Compound	Space group	Theory	Bulk modulus [GPa]
Bi2ClInTe4	No. 12	r²SCAN	24
Pb2CdSSe2	P-3m1	PET-OMat-S (machine-learned potential)	52
As2Ga3InSb2	No. 6	MACE-MPA-0+D3(BJ) (machine-learned potential)	54
SrGeSb2O8	C2/m	MACE-MPA-0 (machine-learned potential)	50
Hg2Mg2Se3Te	No. 115	GGA-PBEsol	46
Bi2In3P	No. 156	PET-MAD-S 1.6 (machine-learned potential)	40
AsLa2Se	No. 123	r²SCAN	73
CuRh2W	No. 47	HSE	266
Ba10CaLa	I4/mmm	PET-MAD-S 1.6 (machine-learned potential)	10
Al2CuPt	No. 65	MACE-MPA-0 (machine-learned potential)	173
AgAsIn2Se2	No. 119	GGA-PBEsol	54
OPTiY	No. 129	GGA-PBEsol	99
CaHgO2	No. 166	GGA-PBEsol	75
AuCd2Zn3	No. 166	MACE-MPA-0 (machine-learned potential)	73
Rh2TaV5	No. 115	GGA-PBEsol	235
C3CdN6Zn2	No. 12	GGA-PBEsol	113
As4Ga4InSb	No. 44	PET-MAD-S 1.6 (machine-learned potential)	58
In4SSn2Te	No. 82	GGA-PBEsol	39
As3Ga6N2P	No. 156	GGA-PBEsol	87
SSeTe2Zn4	No. 156	PBEsol+D3(BJ)	70
AsBi3Se6	No. 160	MACE-MPA-0+D3(BJ) (machine-learned potential)	41
Ga2GeRb2Si	No. 187	GGA-PBEsol	33
BaCuGe	No. 194	GGA-PBEsol	52
Ag3PdCu2Sn2	Amm2	SevenNet-0 (machine-learned potential)	94